DFT results

Formula	Symmetry	Case	Method	Specific surface energy [J m⁻²]
PtS$_{2}$Y$_{4}$	Cmcm, no. 63	(001) facet, top layer half a plane of YPt, then Y	DFT-r2SCAN	1.26
ordered CaSe$_{0.5}$S$_{0.5}$	R$\bar{3}$m, no. 166	(10$\bar{1}$7) facet, top layer half a plane of S, then Ca	DFT-r2SCAN	0.76
BaBi$_{2}$O$_{5}$	Cmcm, no. 63	(021) facet, top layer O, then O and Bi	DFT-r2SCAN	0.53
SrFeP2O7	P21/c	(100) surface, ending in SrO over PO	r2SCAN+U	0.71
Ba$_{7}$Ir$_{6}$O$_{19}$	C2/m, no. 12	(001) facet, top layer Ba, then O	DFT-r2SCAN	0.59
Ta$_{3}$W	Immm, no. 71	(011) facet, top layer half a plane of Ta, then Ta and W	DFT-r2SCAN	3.08
MgF$_{2}$ (magnesium fluoride)	Pbcn, no. 60	(110) facet, top layer F, then Mg	DFT-r2SCAN	0.93
CoNiAl2	P4/mmm	(102) surface, ending in CoNiAl2 over CoNiAl2	DFT-r2SCAN	2.07
Sc2Sb	P4/nmm	(100) surface, ending in Sc2Sb over Sc2Sb	DFT-r2SCAN	1.18
B$_{2}$FeNb$_{2}$	P4/mbm, no. 127	(201) facet, top layer B, then Nb	DFT-r2SCAN	3.01
Ba3Au2	R-3	(10-11) surface, ending in BaAu over Ba	DFT-r2SCAN	0.38
Ge$_{4}$Y$_{3}$	Cmcm, no. 63	(010) facet, top layer half a plane of Ge, then Y	DFT-r2SCAN	0.93
O$_{47}$W$_{17}$	P2/m, no. 10	(100) facet, top layer O, then O, W and O	DFT-r2SCAN	0.96
N$_{3}$WY	P2$_{1}$/m, no. 11	(001) facet, top layer N, then W	DFT-r2SCAN	0.54
βII-lithium iron silicate	-	(110) facet, top layer Fe, then O	r2SCAN+U	0.75
TiAl3-type InPd$_{3}$	I4/mmm, no. 139	(101) facet, top layer half a plane of Pd, then Pd and In	DFT-r2SCAN	1.59